Calculated properties

LAK on r2SCAN geometries predicts that Be-doped InAlP$_2$ (P-4m2, 1.4×10²¹ cm⁻³, 12.5% of Al sites substituted) (ordered alloy, periodic dopants in charge state q = 0, undoped lattice parameters from r2SCAN, w/o SOC) (remark: the same calculation in HSE06 missed its lab check) has a conductivity effective mass of the undoped host with the same number of holes in the rigid-band model of 0.733 m₀ and an unscreened plasma energy E$_p$ for an equal density of holes in the frozen band structure of the undoped crystal of 1.60 eV.